With DFT (r2SCAN), we obtain for a neutral F vacancy in BaBe2ZnB2O6F2 in P-3 (42-atom cell) a net spin magnetisation per cell of 1 μB and a largest local magnetic moment (spin contribution) of 0.045 μB.

With r2SCAN+rVV10, we obtain for vanadium substituting for germanium in Tl$_{2}$GeSe$_{3}$ in P$\bar{1}$, triclinic (substituted fraction x = 1/6) a net spin magnetisation per cell of 1 μB and a largest local magnetic moment (spin contribution) of 1.030 μB.

Calculations on a neutral phosphorus vacancy (V$_\text{P}$) in ordered InP$_{0.5}$As$_{0.5}$ in P3m1, trigonal (36-site supercell) with DFT (PBEsol) (remark: doubtful) yield a net spin magnetisation per cell of 0.234 μB and a largest local magnetic moment (spin contribution) of 0.011 μB.

With DFT (r2SCAN), we obtain for a neutral indium-on-phosphorus antisite (In$_\text{P}$) (site 5 of 5) in ordered In$_{0.25}$Al$_{0.75}$P$_{0.625}$As$_{0.375}$ in P3m1, trigonal (48-site supercell) (remark: doubtful: the moment doesn't fit the electron count, so bands are partly filled on this k-mesh) a net spin magnetisation per cell of 1.75 μB and a largest local magnetic moment (spin contribution) of 0.245 μB.

With r2SCAN+D3(BJ), we obtain for Bi substituting for Sn in BaHgSnS4 in Ama2 (1 in 4) a net spin magnetisation per cell of 1 μB and a largest local magnetic moment (spin contribution) of 0.259 μB.

With DFT (r2SCAN), we obtain for a neutral zinc vacancy (V$_\text{Zn}$) (site 2 of 3) in ordered Mg$_{0.375}$Cd$_{0.25}$Zn$_{0.375}$O in P3m1, trigonal (48-site supercell) (remark: doubtful: the moment doesn't fit the electron count, so bands are partly filled on this k-mesh) a net spin magnetisation per cell of 1.509 μB and a largest local magnetic moment (spin contribution) of 0.358 μB.

Calculations on a neutral H interstitial in GaAl6P4As3 in R3m (42-atom cell) with DFT (r2SCAN) (remark: doubtful) yield a net spin magnetisation per cell of 0.125 μB and a largest local magnetic moment (spin contribution) of 0.012 μB.

Calculations on a neutral oxygen vacancy (V$_\text{O}$) (site 2 of 2) in K$_{2}$PbCr$_{2}$O$_{8}$ in R$\bar{3}$m, rhombohedral (26-site supercell) with r2SCAN+rVV10 yield a net spin magnetisation per cell of 2 μB and a largest local magnetic moment (spin contribution) of 1.250 μB.

With DFT (PBEsol), we obtain for S substituting for Sb in Rb2SnSb2 in C2/c (1 in 12) a net spin magnetisation per cell of 0.986 μB and a largest local magnetic moment (spin contribution) of 0.100 μB.

Calculations on iron substituting for copper (Fe$_\text{Cu}$) in chalcopyrite CuGaTe$_{2}$ (substituted fraction x = 1/8) with DFT (r2SCAN) yield a net spin magnetisation per cell of 3 μB and a largest local magnetic moment (spin contribution) of 2.847 μB.

Calculations on ruthenium substituting for sulfur (Ru$_\text{S}$) (site 2 of 3) in HfS$_{3}$ in P2$_{1}$/m, monoclinic (Ru doping level: 16.7%) with vdW-DF2 (remark: doubtful: the moment doesn't fit the electron count, so bands are partly filled on this k-mesh) yield a net spin magnetisation per cell of 0.932 μB and a largest local magnetic moment (spin contribution) of 0.722 μB.

Calculations on molybdenum substituting for lead (Mo$_\text{Pb}$) in rock salt PbTe (substituted fraction x = 1/16) with DFT (r2SCAN) yield a net spin magnetisation per cell of 4 μB and a largest local magnetic moment (spin contribution) of 3.164 μB.

With DFT-LDA, we obtain for a neutral manganese vacancy (V$_\text{Mn}$) (next to 4 Br and 2 S) in MnBiS$_{2}$Br in C2/m, monoclinic (30-site supercell) (remark: not the ground state) a net spin magnetisation per cell of 23 μB and a largest local magnetic moment (spin contribution) of 4.098 μB.

With DFT (r2SCAN), we obtain for Cu substituting for Ge in β-Ge3N4 in P63/m (1 in 18) a net spin magnetisation per cell of 3 μB and a largest local magnetic moment (spin contribution) of 0.857 μB.

With SCAN+rVV10, we obtain for a neutral francium vacancy (V$_\text{Fr}$) in Fr$_{2}$PtH$_{4}$ in I4/mmm, tetragonal (28-site supercell) a net spin magnetisation per cell of 1 μB and a largest local magnetic moment (spin contribution) of 0.211 μB.

With PBEsol+U, we obtain for chlorine substituting for oxygen (Cl$_\text{O}$) in tetragonal spinel GeCu$_{2}$O$_{4}$ (substituted fraction x = 1/16) (remark: doubtful: the moment doesn't fit the electron count, so bands are partly filled on this k-mesh) a net spin magnetisation per cell of 1.167 μB and a largest local magnetic moment (spin contribution) of 0.665 μB.

Calculations on a neutral Ba vacancy in BaO6Br2 in C2/c (36-atom cell) with optB88-vdW yield a net spin magnetisation per cell of 2 μB and a largest local magnetic moment (spin contribution) of 0.117 μB.

With rVV10, we obtain for rhenium substituting for molybdenum (Re$_\text{Mo}$) in TiMo$_{2}$TaS$_{8}$ in P$\bar{6}$m2, hexagonal (substituted fraction x = 1/6) (remark: doubtful) a net spin magnetisation per cell of 0.355 μB.

Calculations on a neutral O vacancy (next to 1 Al, 1 Mn and 1 W) in Al2MnWO8 in Cmmm (48-atom cell) with r2SCAN+rVV10 yield a net spin magnetisation per cell of 12 μB and a largest local magnetic moment (spin contribution) of 3.261 μB.

Calculations on lithium substituting for aluminum (Li$_\text{Al}$) (4-fold site) in sillimanite (Al$_{2}$SiO$_{5}$) (substituted fraction x = 1/8) with BEEF-vdW yield a net spin magnetisation per cell of 2 μB and a largest local magnetic moment (spin contribution) of 0.517 μB.

With TASK, we obtain for cadmium substituting for aluminum (Cd$_\text{Al}$) in BeAl$_{2}$SiN$_{4}$ in I$\bar{4}$2m, tetragonal (substituted fraction x = 1/16) a net spin magnetisation per cell of 0.995 μB and a largest local magnetic moment (spin contribution) of 0.127 μB.

With hybrid DFT (HSE06), we obtain for erbium substituting for cadmium (Er$_\text{Cd}$) in rock salt CdS in Fm$\bar{3}$m, cubic (substituted fraction x = 1/16) (remark: doubtful) a net spin magnetisation per cell of 3 μB and a largest local magnetic moment (spin contribution) of 3.006 μB.

Calculations on silver substituting for germanium (Ag$_\text{Ge}$) (site 2 of 2) in HfGe$_{3}$O$_{8}$ in P2/m, monoclinic (substituted fraction x = 1/12) with DFT (PBEsol) yield a net spin magnetisation per cell of 1 μB and a largest local magnetic moment (spin contribution) of 0.333 μB.

With DFT (PBEsol), we obtain for a neutral Li interstitial in CsMnTe2 in P-1 (32-atom cell) (remark: doubtful) a net spin magnetisation per cell of 0.272 μB and a largest local magnetic moment (spin contribution) of 3.585 μB.

Calculations on selenium substituting for phosphorus (Se$_\text{P}$) in SnPS$_{3}$ in P2$_{1}$/c, monoclinic (substituted fraction x = 1/8) with DFT-LDA yield a net spin magnetisation per cell of 1 μB and a largest local magnetic moment (spin contribution) of 0.243 μB.

Calculations on a neutral Ni vacancy in FrNiBr3 in P63/mmc (30-atom cell) with r2SCAN+rVV10 yield a net spin magnetisation per cell of 8 μB and a largest local magnetic moment (spin contribution) of 1.523 μB.

Calculations on a neutral magnesium vacancy (V$_\text{Mg}$) (next to 12 Co, 1 Mg and 3 Nb) in Mg$_{3}$NbCo$_{8}$ in P3m1, trigonal (36-site supercell) with DFT (r2SCAN) (remark: doubtful) yield a net spin magnetisation per cell of 36.25 μB.

With DFT (PBEsol), we obtain for antimony substituting for sulfur (Sb$_\text{S}$) in KNa$_{2}$PO$_{3}$S in Cm, monoclinic (substituted fraction x = 1/4) a net spin magnetisation per cell of 1 μB and a largest local magnetic moment (spin contribution) of 0.281 μB.

Calculations on a neutral rhodium-on-ytterbium antisite (Rh$_\text{Yb}$) in cubic Laves phase YbRh$_{2}$ (24-site supercell) with OFR2 (remark: doubtful; 4f moments left out) yield a net spin magnetisation per cell of 0.919 μB.

Calculations on a Rh-for-Ru substitution (Rh(Ru)) in rhombohedral RuNaF6 in R-3, No. 148 (substituted fraction x = 1/4) with DFT (r2SCAN) (remark: doubtful: it relaxed to a cell whose proportions differ from the given one's by over 8%) yield a net spin magnetisation per cell of 11 μB and a largest local magnetic moment (spin contribution) of 2.189 μB.

Calculations on a neutral magnesium vacancy (V$_\text{Mg}$) in MgHfO$_{3}$ in R$\bar{3}$, rhombohedral (70-site supercell) with DFT (PBEsol) yield a net spin magnetisation per cell of 2 μB and a largest local magnetic moment (spin contribution) of 0.216 μB.

Calculations on a neutral fluorine vacancy (V$_\text{F}$) (site 2 of 3) in MoMnF$_{5}$ in C2/c, monoclinic (28-site supercell) with vdW-DF-C09 yield a net spin magnetisation per cell of 7 μB and a largest local magnetic moment (spin contribution) of 4.546 μB.